Computed values

## Sr-doped Pbcn HfO₂ (3.12 cat.% Sr) with compensating O vacancies on 1.56% of O sites, -3% biaxial strain relative to the polar phase's (001) plane, lowest-energy orientation for this phase, one Hf₃₁SrO₆₃ SQS cell
r2SCAN+rVV10 results
CN_eff(Sr): 5.8
average length of bonds to Sr: 2.433 angstrom
CN_eff(Hf): 5.7
average length of bonds to Hf: 2.065 angstrom
CN_eff(O): 2.8
average length of bonds to O: 2.067 angstrom

## reaction HCl + Si(OH)₃(OHfF₃) → Si(OH)₄ + HfF₃Cl in aqueous solution, in pure water, 1 M undissociated molecules, continuum solvation only
ωB97M-V/C-PCM//B3LYP-D4 results
remark: checked against only a few measurements
free energy of reaction ΔGr (T = 25 °C): -8.9 kJ mol⁻¹

## bare W(110), reaction HfCl4 → HfCl3* + Cl* at a full inhibitor layer of trimethoxy(phenyl)silane (bound by SiPh(OMe)3 → SiC9H13O3* + ½ H2; 1.3 per nm²), less one molecule per cell,, 1.48 nm² cell
rev-vdW-DF2//r2SCAN+rVV10 results
remark: not checked against measurements
ETS relative to the separated reactants: -2.70 eV
activation energy from the adsorbed state: 0.06 eV
shift of the transition-state energy by the inhibitor, inhibited less uninhibited surface, each at its best site: -0.08 eV
reaction energy with the products still adsorbed, referenced to the separated reactants: -2.79 eV

## rock salt TiC (Fm-3m, #225), point defect Oᵢ, in the energetically most favorable arrangement on its migration route
GGA-PBEsol results
remark: not checked against measurements
P_min, lowest principal value of the elastic dipole tensor Pij (P > 0 for expansion): 5.9 eV
second-largest principal component of the elastic dipole tensor (positive if the defect expands the lattice): 5.9 eV
largest principal value of the elastic dipole tensor (positive for lattice expansion): 24.8 eV

## the aqueous reaction C2H10O3Si3 (SMILES C[Si]1(C)O[SiH2]O[SiH2]O1) + H2O → Si(OH)(CH3)2(OSiH2OSiH2OH), undissociated molecules at 1 mol/L in pure water, no explicit solvent
DLPNO-CCSD(T)/CBS//B3LYP-D4 plus ωB97M-V/SMD solvation results
remark: checked against only a few measurements
free energy of reaction ΔGr (T = 25 °C): 16.1 kJ mol⁻¹

## F-Si(100) surface (2×1, 1 F on each dimer atom), etch step (*Si)2(*SiF)SiF + MeOH(g) → (*Si)2(*SiF)Si(OCH3) + HF(g) (MeOH replacing F), supercell cross-section 1.18 nm²
transition-state theory on r2SCAN+rVV10 results
remark: this method missed its lab check on barriers
log₁₀[r(1 Torr, 25 °C)/s⁻¹] for reaction from the gas phase (r per free site): -3.4
log₁₀[r(1 Torr, 250 °C)/s⁻¹] for reaction from the gas phase (r per free site): -1.3
log₁₀[r(1 Torr, 600 °C)/s⁻¹] for reaction from the gas phase (r per free site): 0.0
log10(k/s⁻¹) for barrier crossing from the adsorbed state at 25 °C: -1.4
log10(k/s⁻¹) for barrier crossing from the adsorbed state at 250 °C: 4.5
log10(k/s⁻¹) for barrier crossing from the adsorbed state at 600 °C: 7.6

## α-quartz SiO2 (P3221), As on Si's site next to Ga on Si's site, charge 0, atom: Ga with 4 O at 1.79 to 1.89 Å, part of the defect
r2SCAN ΔSCF results
remark: such values missed their lab check, which had only other elements
Ga 2p XPS chemical shift vs. Ga on the Si site (q = -1): 1.28 eV
Ga 2p BE shift due to initial-state effects, relative to the Ga-on-Si defect at q = -1: 1.34 eV
final-state contribution to the Ga 2p core-level shift relative to Ga on the Si site in charge state -1: -0.06 eV

## aqueous species Cu(C₄H₅NO₄)(H₂O)⁻, distorted T-shaped, singlet, ligand bound by 1 amine N and 1 carboxyl O; ligand, in any protonation state: iminodiacetate
B3LYP-D4/C-PCM with no outer waters results
Cu–O(carboxyl) distance: 1.949 angstrom
bond length d(Cu–N) to the amine donor: 2.252 angstrom
Cu–OH₂ distance: 1.971 angstrom

## 2H-MoSe2 (P63/mmc), Sb on Mo's site, in the growth that favours it most, with chemical potentials relative to the elements of -0.71 eV for Sb and -2.25 eV for Mo
r2SCAN+rVV10 with HSE06 band edges results
remark: not checked against measurements
defect formation energy of the +1 charge state for EF at the valence band edge: 3.15 eV
defect formation energy of the 0 charge state for EF at the valence band edge: 3.20 eV
defect formation energy of the -1 charge state for EF at the valence band edge: 3.70 eV
defect formation energy of the -2 charge state for EF at the valence band edge: 5.03 eV
defect formation enthalpy with the Fermi energy at midgap: 3.01 eV

## SiICH₃* dissociation into CH₃* and SiI* on Mo(110)
harmonic transition-state theory on rev-vdW-DF2 results
remark: this method missed its lab check on barriers; only an estimate, as no saddle converged; a reactant or product has no intact minimum
log10 of the reverse rate constant in s⁻¹ at 300 °C, per site at unit coverages: 2.9

## CH₃C(O)NC* dissociation into CH₃CO* and CN* on Ir(111)
RPBE//rev-vdW-DF2 results
activation energy from the adsorbed reactant: 1.35 eV

## reaction Pt(acac)* + H* → Pt* + Hacac* on Si-terminated PtSi(011) (axes b < a < c), Hacac: acetylacetone (enol), acac: acetylacetonate
RPBE//rev-vdW-DF2 results
remark: this method puts whole depositions too far uphill
reaction energy relative to isolated adsorbed species, without coadsorbate interactions: 0.96 eV

## non-crystalline In–Ga–Zn oxide with [In]:[Ga]:[Zn] = 4:1:1, Zn atom (bonded to 4 O; 2.54 Å from the defect) at an O vacancy holding one H (charge -1; as H on metal; the missing O was bonded to 2 In, 1 Ga and 1 Zn; nearest metals Zn at 1.8 Å, In at 1.8 Å, Zn at 2.5 Å, In at 2.7 Å and In at 3.5 Å)
r²SCAN results
remark: such values missed their lab check; a learned potential made the glass; it may ionize in a larger cell; metals trap two of the electrons, and in HSE06 such forms are almost never as stable as charge +1
⁶⁷Zn NMR quadrupolar coupling parameter C_Q: 43.8 MHz
electric-field-gradient (EFG) asymmetry η: 0.68

## the (122) twin boundary in monoclinic HfO2
HSE results
remark: not checked against measurements; the cut leaves faces that lie above the crystal's plain ones
interfacial work of separation: 2.05 J/m²

## clean (0001) facet of α-phase Al₂O₃, ordered monolayer of the phosphonic acid C2H7O3P (R-PO(OH)2 → RPO3H* + H*, R = ethyl, H* on a surface anion), coverage 3.41 molecules nm⁻², 2 per surface cell
optB88-vdW on rev-vdW-DF2 geometries results
remark: this kind of calculation missed its lab check; such changes were mostly too negative; protons moved, so the layer isn't quite the equation's product; includes a rearrangement of the surface
work function shift ΔΦ on coating (vacuum-level step, excluding band bending): -0.82 eV

## Lu-doped wurtzite AlN with Lu on 8.33% of cation sites, (0001) epitaxial film, biaxial strain of +3%, alloy modelled by one Al₄₄Lu₄N₄₈ SQS, spatially uniform P reversal passing through hexagonal BN-like layers
r²SCAN results
remark: not checked against measurements
barrier height for polarization switching: 204.1 meV per formula unit
energy of the polarization-reversed state with respect to the starting state, for a fixed dopant arrangement: 0.3 meV per formula unit
half of the polarisation reversal 2P_s along the c-axis: 113.1 μC/cm²